Crystal; Case; Method; Remark; Electron affinity [eV]
LuOBr (lutetium oxybromide); atomically thin sheet, two layers, turned 180°, Br over O; DFT-LDA; -; 3.66
CaTlSCl; atomically thin sheet, two layers, parallel, Tl over Ca; LAK; doubtful; 6.21
Sb2SSe2; atomically thin sheet, two layers, turned 180°, Se over Se; r2SCAN+D4; -; 4.81
NbS2H; atomically thin sheet, two layers, turned 180°, S over S; r2SCAN+rVV10; -; 4.32
BSe (boron monoselenide); atomically thin sheet; HISS; -; 2.55
Sc2Se3; sheet, two layers, parallel, Se over Sc; HSE06+D3; -; 4.71
LaFI2; atomically thin sheet, two layers, parallel, I over I; rev-vdW-DF2; -; 4.01
ordered InSe0.5S0.5; atomically thin sheet, two layers, parallel, S over Se; r2SCAN+D3(BJ); doubtful; 4.27
VSe2H; sheet, two layers, parallel, Se over Se; TASK; -; 4.12
ZrSeHI; atomically thin sheet, two layers, parallel, Se over Zr; HSE06+D3; doubtful; 2.33
Sb2S2Te; sheet, two layers, parallel, S over S; DFT (PBEsol); -; 4.76
PbAt2; atomically thin sheet, two layers, parallel, At over Pb; HISS+SOC; -; 4.45
Ca2In2S5; atomically thin sheet; TASK; -; 3.83
SnHgSe2; atomically thin sheet, two layers, turned 180°, Se over Sn; EV93; doubtful; 3.63
SiS2 (silicon disulfide); atomically thin sheet, two layers, turned 180°, S over a deeper S; HSE12s; -; 4.85
HfSSe; atomically thin sheet; PBE0@PBE; -; 4.25
ZnSnO3 (zinc metastannate); atomically thin sheet, two layers, parallel, O over O; HSE12s; doubtful; 6.35
GaAlSeS; atomically thin sheet, two layers, turned 180°, Se over S; DFT-LDA; doubtful; 3.66
ordered Sn0.5Ge0.5Te; atomically thin sheet; mTASK; doubtful; 3.64
NiO2 (nickel dioxide); atomically thin sheet, two layers, turned 180°, O over Ni; r2SCAN+D3(BJ); -; 7.02